crystal; space group; system; theory; remark; result
CHNH2* → CHNH* + H* on the Al-terminated Al3Ti(110) surface; -; -; r2SCAN+rVV10//rev-vdW-DF2; the same calculation in rev-vdW-DF2 missed its lab check; activation barrier from the adsorbed reactant 0.99 eV
quartz (silicon(IV) oxide); No. 154; carbon–fluorine defect pair (C_O–F_i), charge 0, spin 1/2, about C1 symmetry, nucleus: O with 2 Si at 1.61 to 1.62 Å, 2.79 Å from the atom with the most spin; hybrid DFT (HSE06); -; "isotropic ¹⁷O hyperfine coupling a -4.74 MHz; axial ¹⁷O hyperfine coupling b (A∥ = a + 2b) -2.99 MHz; quadrupole coupling eQVzz/h of ¹⁷O -5.33 MHz; field-gradient asymmetry η 0.26; net spin on the atom (in its Voronoi cell) 0.017 electrons; net s spin on the atom (in its PAW sphere) 0.001 electrons"
(Na, F) co-substituted perovskite SrTiO3 (1 Na on Sr sites and 1 F on O sites per 4 formula units); -; minimum-energy arrangement among those tried, cell and ions relaxed to zero stress, Cm, pseudocubic directions a ≤ b ≤ c, single-domain state, fixed cell, 0 K; r2SCAN+rVV10 with PBEsol's Born charges and ε∞; "this method missed its lab check; functionals disagree over twofold along one direction; the cell is polar, so this may be a frozen ferroelectric's response; omits the quantum motion that keeps real SrTiO3 non-polar"; "mean static permittivity 108; static permittivity along a 77.0; static permittivity along b 190; static permittivity along c 55.9"
vacancy-compensated Er-doped Pca2₁ Hf0.5Zr0.5O2, Er on 6.25% of cation sites and vacancies on 1.56% of O sites; -; (001) film, -2% biaxial strain, one Hf15Zr15Er2O63 SQS; DFT (r2SCAN); "not checked against measurements; 4f levels left out"; calculated band gap (counting any defect levels) 3.87 eV
cyclo[C(CH2CH3)CH2CH2CH2CH2](ads) → cyclo[C(CH2CH3)CH2CH2CH2CH](ads) + H(ads) over Si-terminated NiSi2 (111); -; -; harmonic transition-state theory on RPBE//rev-vdW-DF2; -; "log10 of the forward rate constant in s⁻¹ (200 °C) -0.4; log10 of the forward rate constant in s⁻¹ (300 °C) 2.0; log10 of the forward rate constant in s⁻¹ (400 °C) 3.8; log10 of the backward rate constant in s⁻¹ (300 °C, per site at unit coverages) 5.6"
HfSn; No. 198; r2SCAN-optimized geometry; HSE06 + Boltzmann transport with a constant mean free path; "the same calculation in r2SCAN missed its lab check; the lattice has imaginary phonons at 295 K in one or more functionals"; ordinary weak-field Hall coefficient at 295 K (negative if electron-like) 2.07 ×10⁻¹⁰ m³/C
amorphous Si3N4 with 4.3 NH2 and 4.3 NH per nm², carrying the product of N-H* + WF6 → N-WF5* + HF; -; H2 adsorbed, 1.16 nm² cell, gas at 10 Pa; transition-state theory on r2SCAN+rVV10; "not checked against measurements; one patch of a glass that a learned potential made; the precursor's own reaction is doubtful; the slab has a lower form"; log10 of the equilibrium fractional coverage by the intact molecule, ignoring reactions (250 °C) -7.7
wurtzite Al0.67Sc0.33N with 16.7% La on the cation sublattice; -; (0001) epitaxial film, biaxial strain of -2%, alloy modelled by one Al24Sc16La8N48 SQS, spatially uniform P reversal passing through hexagonal BN-like layers; DFT (r2SCAN); not checked against measurements; "switching barrier 338.4 meV per formula unit; energy of the reversed state relative to the start, with the dopants left in place 0.1 meV per formula unit; spontaneous polarization (half the charge switched along c) 106.7 μC/cm²"